First-principles data

cubic Hf4Co7Ge6 (space group Im-3m)
functional: rev-vdW-DF2
DOS within ~0.4 eV of EF: 0.500 states/eV per atom